{"formula": "gallium phosphide", "case": "complex formed by a gallium monovacancy and silicon on the gallium site, charge -1, spin 1/2, about C1 symmetry", "xc": "hybrid DFT (HSE06)", "sum of Ga atomic spin populations [electrons]": 0.08, "sum of P atomic spin populations [electrons]": 0.92, "sum of Si atomic spin populations [electrons]": 0.00}
{"formula": "gas-phase dissociation TaCl3(OEt) → TaCl3 + OEt", "xc": "CCSD(T)//ωB97X-D3(BJ)", "remark": "not checked against measurements; a ground state's spin is unsure; a structure keeps a stray imaginary mode", "D_0 [eV]": 4.55}
{"formula": "TiN(111), with a full layer of NH in the places of the next N", "case": "Si atom (in SiH3; bonded to 3 H, and to N of the surface) of the adsorbed product of the step N-H* + SiH3(NiPr2) → N-SiH3* + HNiPr2, coverage 1.08 per nm²", "xc": "PBEsol ΔSCF on r2SCAN+rVV10 geometries", "remark": "not checked against measurements; an idealized termination; the product may have lower forms; the hole is probably overscreened in this small cell", "Si 2p3/2 CLS (reference: Si bonded to 3 H and N in SiH3(NiPr2) gas, WF of the adsorbate-free surface added) [eV]": -2.90}
{"formula": "Y2O3(111) (bixbyite), fluorinated with 9.3 F atoms per nm²", "case": "etch step *YF2 + *O + HF(g) + HF(g) → *YF2-F + *O-H + HF(g) (HF splitting its H-F bond over YF2 and O, with a second HF as the proton's relay), at a site with one Y that starts bonded to O at 2.20, O at 2.22, O at 2.28, O at 2.33, F at 2.29 and F at 2.38 Å, 1.94 nm² cell", "xc": "rev-vdW-DF2//r2SCAN+rVV10", "remark": "not checked against measurements; the surface has many forms, and lower ones may exist", "coadsorption energy E_coads of both reactant molecules (negative = bound) [eV]": -1.13, "E_rxn (non-interacting products minus non-interacting reactants) [eV]": -1.43, "E(adsorbed products) − E(separated reactants) [eV]": -2.18, "E_des of the gaseous product [eV]": 0.75}